The N-N pair (N_O–N_O) in anatase titanium(IV) oxide (space group I4₁/amd) (charge +1, spin 1/2, about Cs symmetry, nucleus: Ti with 4 O at 1.88 to 1.93 Å and 2 N at 1.93 to 2.09 Å, 2.09 Å from the atom with the most spin) was studied in PBEsol on HSE06 geometries (remark: hardly checked against measurements for such a metal; this charge is never the stable one; much of the isotropic part may be the PAW potential's error; the orbital term is left out, and may be large), where its isotropic hyperfine parameter a for ⁴⁷Ti equals 3.63 MHz.